Computed values

formula; symmetry; functional; result
W3MoGeSi7; Cm; DFT (r2SCAN); "shortest W–neighbor distance in the first coordination shell 2.574 Å; maximum first-shell bond length around tungsten 2.675 Å"
W₃MoS₂Te₆; Pm; r²SCAN+D3(BJ); shortest W–neighbor distance in the first coordination shell 2.390 Å